First-principles data

lithium aluminum sulfide (LiAlS2) (R-3m, rhombohedral) was studied in HSE06, where its ρ_calc equals 2.105 g cm⁻³, its mean distance to the closest neighbouring atom equals 2.287 Å, its a-axis lattice constant equals 3.556 Å, its lattice constant c equals 21.18 Å and its average Li-site bond length (2 nearest neighbors) equals 2.240 Å.
Within SCAN, scandium tin tantalum oxide (ScSn2TaO6) (Fm-3m, cubic) is found to have an E_form of -2.4 eV per atom.
Within r²SCAN, hafnium tantalum carbide (HfTa2C) (Cmmm, orthorhombic) is found to have an E_form of -0.5 eV per atom.
calcium vanadium oxide (CaV2O6) (P4/mmm, tetragonal) was studied in HSE06, where its theoretical Eg^dir equals 1.539 eV.